We ran r2SCAN+rVV10 on the P6/mmm vanadium diboride (10-11)/Fm-3m gold (110) interface and found that its work of interfacial separation is 2.62 J/m², its shortest distance across the interface is 2.20 Å and its ΔΦ (VB2 relative to Au) is -0.288 eV. When a film of indium (101) on lithium tantalate (10−10) is calculated with r2SCAN+rVV10 (remark: this method failed a lab check: a work of adhesion's change between two substrates), the work of separation (WoS) is 0.460 J/m², the work of adhesion W_ad (at most 2γ_metal) is 0.455 J/m² and the wetting angle is 96.9 degrees. We ran r2SCAN+rVV10 on the Pm-3m cobalt aluminide (110)/P2_13 PtAl (110) interface, lattice match 2 and found that its work of interfacial separation is 3.29 J/m², its shortest distance across the interface is 2.28 Å and its ΔΦ (CoAl relative to PtAl) is 0.270 eV. We ran r2SCAN+rVV10 on the Pnnm iron diarsenide (101)/Fm-3m strontium oxide (100) interface and found that its work of interfacial separation is 0.759 J/m², its shortest distance across the interface is 2.00 Å and its interface dipole potential step ΔV is 3.03 eV. We ran r2SCAN+rVV10 on Fm-3m Pt(110) on Fd-3m YIr2(110), fit 3 and found that its work of interfacial separation is 5.38 J/m², its shortest distance across the interface is 2.66 Å and its ΔΦ (Pt relative to YIr2) is 1.15 eV. When the P6_3mc cadmium selenide (10-10)/I-4 boron arsenate (100) interface is calculated with r2SCAN+rVV10, the work of interfacial separation is 0.503 J/m², the shortest distance across the interface is 2.34 Å and the interface dipole potential step ΔV is 0.184 eV. We ran r2SCAN+rVV10 on the I4_1md niobium arsenide (103)/Fm-3m rhodium (111) interface and found that its work of interfacial separation is 3.75 J/m², its shortest distance across the interface is 2.35 Å and its ΔΦ (NbAs relative to Rh) is -0.321 eV. We ran r2SCAN+rVV10 on the P-3m1 zirconium disulfide (0001)/R-3 Y6WO12 (11-20) interface and found that its work of interfacial separation is 0.691 J/m², its shortest distance across the interface is 1.92 Å and its interface dipole potential step ΔV is 1.56 eV. When the P6_3/m Ti3Se4 (10-10)/F-43m TiPtGe (110) interface is calculated with r2SCAN+rVV10 (remark: this method failed a lab check: work of separation), the work of interfacial separation is 1.78 J/m². We ran r2SCAN+rVV10 on I-42d AgGaS2(101) on I-42d CuGaSe2(101) and found that its work of interfacial separation is 1.31 J/m², its shortest distance across the interface is 2.27 Å and its interface dipole potential step ΔV is 0.254 eV. We ran r2SCAN+rVV10 on the Ia-3d YAG (110)/F-43m LuNiSb (110) interface and found that its work of interfacial separation is 2.00 J/m², its shortest distance across the interface is 2.04 Å and its interface dipole potential step ΔV is -0.265 eV. We ran r2SCAN+rVV10 on the Fm-3m rhodium (111)/R3m indium monoselenide (0001) interface (remark: this method failed a lab check: work of separation) and found that its work of interfacial separation is 1.15 J/m². When the I4/mmm indium (001)/Fm-3m hafnium nitride (100) interface is calculated with r2SCAN+rVV10, the work of interfacial separation is 1.33 J/m², the shortest distance across the interface is 2.65 Å and the ΔΦ (In relative to HfN) is 1.72 eV. When the Pnma platinum silicide (011)/Cmcm tantalum(V) nitride (001) interface is calculated with r2SCAN+rVV10 (remark: this method failed a lab check: work of separation), the work of interfacial separation is 2.12 J/m². When the Pm-3m FeCo (110)/Fm-3m gold (100) interface, lattice match 3 is calculated with r2SCAN+rVV10, the work of interfacial separation is 3.28 J/m², the shortest distance across the interface is 2.54 Å and the ΔΦ (FeCo relative to Au) is -0.190 eV. When the Fm-3m silver bromide (110)/P3_221 silica (01-11) interface is calculated with r2SCAN+rVV10, the work of interfacial separation is 0.274 J/m², the shortest distance across the interface is 2.06 Å and the interface dipole potential step ΔV is 0.345 eV. When the Fm-3m aluminum (111)/I-42d copper indium telluride (110) interface is calculated with r2SCAN+rVV10 (remark: this method failed a lab check: work of separation), the work of interfacial separation is 0.691 J/m². When the Ccce AuSn4 (010)/Pnnm Pd2B (010) interface is calculated with r2SCAN+rVV10, the work of interfacial separation is 1.79 J/m², the shortest distance across the interface is 2.22 Å and the ΔΦ (AuSn4 relative to Pd2B) is -0.147 eV. When the P6/mmm NdGa2 (0001)/I4_1/amd thorium silicate (100) interface is calculated with r2SCAN+rVV10 (remark: this method failed a lab check: work of separation), the work of interfacial separation is 1.46 J/m². When the P-3m1 tantalum hemicarbide (0001)/P6_3/mmc magnesium (0001) interface, lattice match 2 is calculated with r2SCAN+rVV10, the work of interfacial separation is 3.05 J/m², the shortest distance across the interface is 2.97 Å and the ΔΦ (Ta2C relative to Mg) is 1.17 eV. We ran r2SCAN+rVV10 on the Pm-3m praseodymium hexaboride (111)/R-3m bismuth telluride (0001) interface (remark: this method failed a lab check: work of separation) and found that its work of interfacial separation is 0.406 J/m². When the R-3c calcium carbonate (10-14)/R-3c alumina (11-23) interface is calculated with r2SCAN+rVV10, the work of interfacial separation is 1.61 J/m², the shortest distance across the interface is 1.76 Å and the interface dipole potential step ΔV is 1.13 eV. We ran r2SCAN+rVV10 on the I4_1/amd tantalum borate (100)/Fm-3m hafnium oxide (111) interface and found that its work of interfacial separation is 1.41 J/m², its shortest distance across the interface is 1.92 Å and its interface dipole potential step ΔV is 1.31 eV. When F-43m BAs(110) on Fddd Ag2SO4(011) is calculated with r2SCAN+rVV10, the work of interfacial separation is 1.19 J/m², the shortest distance across the interface is 1.48 Å and the interface dipole potential step ΔV is 0.182 eV.